Task: estimate the r2SCAN result for Ba2Mg12In5 [R-3m].
Answer: mean Bader basin volume (Ba) 31.3 Å³, mean Bader basin volume (Mg) 16.3 Å³ and mean Bader basin volume (In) 47.5 Å³

Q: What does r2SCAN give for intermetallic Zr2TiAg2 [Cmmm]?
A: The mean Bader basin volume (Zr) is 20.4 Å³, the mean Bader basin volume (Ti) is 15.5 Å³ and the mean Bader basin volume (Ag) is 22.3 Å³.

Task: estimate the r2SCAN+U result for Na2Cu2Si4O11·2H2O [P-1].
Answer: mean Bader basin volume (Na) 8.3 Å³, mean Bader basin volume (Cu) 9.9 Å³, mean Bader basin volume (H) 2.5 Å³, mean Bader basin volume (Si) 2.8 Å³ and mean Bader basin volume (O) 16.1 Å³

Q: What does r2SCAN+rVV10 give for CaSc4Sb5 (calcium scandium antimonide) [Immm]?
A: The mean Bader basin volume (Ca) is 13.9 Å³, the mean Bader basin volume (Sc) is 12.4 Å³ and the mean Bader basin volume (Sb) is 39.9 Å³.

Task: estimate the r2SCAN+U result for Ba2CrO4 (barium chromium oxide) [P2_1/c].
Answer: mean Bader basin volume (Ba) 23.9 Å³, mean Bader basin volume (Cr) 8.2 Å³ and mean Bader basin volume (O) 15.8 Å³

Q: What does r2SCAN give for intermetallic La3Zr7Ir4 [C2/m]?
A: The mean Bader basin volume (La) is 23.4 Å³, the mean Bader basin volume (Zr) is 18.2 Å³ and the mean Bader basin volume (Ir) is 32.6 Å³.

Q: What does r2SCAN give for intermetallic Ba7Pd4Au [Cm]?
A: The mean Bader basin volume (Ba) is 33.5 Å³, the mean Bader basin volume (Pd) is 43.0 Å³ and the mean Bader basin volume (Au) is 44.6 Å³.

Task: estimate the r2SCAN result for intermetallic WPd4Ag [Pmmm].
Answer: mean Bader basin volume (W) 14.1 Å³, mean Bader basin volume (Pd) 15.5 Å³ and mean Bader basin volume (Ag) 15.5 Å³

Q: What does r2SCAN give for intermetallic Sc3Ni2Al4 [P-6]?
A: The mean Bader basin volume (Sc) is 11.4 Å³, the mean Bader basin volume (Ni) is 24.0 Å³ and the mean Bader basin volume (Al) is 16.7 Å³.

Task: estimate the r2SCAN+rVV10 result for C21H16ClNO [P-1].
Answer: mean Bader basin volume (C) 10.7 Å³, mean Bader basin volume (H) 6.3 Å³, mean Bader basin volume (O) 16.2 Å³, mean Bader basin volume (N) 13.0 Å³ and mean Bader basin volume (Cl) 29.8 Å³

Q: What does r2SCAN+rVV10 give for Tl2Ca2USe6 (thallium calcium uranium selenide) [C2/m]?
A: The mean Bader basin volume (Tl) is 31.5 Å³, the mean Bader basin volume (Ca) is 13.9 Å³, the mean Bader basin volume (U) is 18.7 Å³ and the mean Bader basin volume (Se) is 36.5 Å³.

Task: estimate the r2SCAN result for intermetallic Sr3Pd8Bi [R3m].
Answer: mean Bader basin volume (Sr) 17.4 Å³, mean Bader basin volume (Pd) 20.3 Å³ and mean Bader basin volume (Bi) 25.6 Å³

Q: What does r2SCAN+rVV10 give for Tl2SnCl2F4 [C2/m]?
A: The mean Bader basin volume (Tl) is 28.0 Å³, the mean Bader basin volume (Sn) is 10.2 Å³, the mean Bader basin volume (Cl) is 27.5 Å³ and the mean Bader basin volume (F) is 15.4 Å³.

Task: estimate the r2SCAN result for Sc5Ga2Te2 (scandium gallium telluride) [Cmce].
Answer: mean Bader basin volume (Sc) 12.9 Å³, mean Bader basin volume (Ga) 29.6 Å³ and mean Bader basin volume (Te) 38.1 Å³

Task: estimate the r2SCAN result for CaPdO3 [P6322].
Answer: mean Bader basin volume (Ca) 12.2 Å³, mean Bader basin volume (Pd) 11.2 Å³ and mean Bader basin volume (O) 14.8 Å³

Q: What does r2SCAN+U+rVV10 give for Cs2CdMnCl6 (cesium cadmium manganese chloride) [Fm-3m]?
A: The mean Bader basin volume (Cs) is 35.4 Å³, the mean Bader basin volume (Cd) is 15.5 Å³, the mean Bader basin volume (Mn) is 11.2 Å³ and the mean Bader basin volume (Cl) is 29.3 Å³.